Task: estimate the DFT (r2SCAN) result for a neutral O vacancy in Li5Mn6O16 [R32].
Answer: change of the net moment by a vacancy 2 μB

Q: What does DFT (r2SCAN) give for a neutral vacant Fe site in cubic ScFeRh2 [Fm-3m, #225]?
A: The change of the net moment by a vacancy is -3.94 μB.

Task: estimate the r2SCAN+rVV10 result for a neutral vacant Cu site in tetragonal CuGa5Se4 [I-4, #82].
Answer: change of the net moment by a vacancy 0.96 μB

Q: What does DFT (r2SCAN) give for a neutral vacant N site in monoclinic Si15O8N14 [Pc, #7]?
A: The change of the net moment by a vacancy is 1 μB.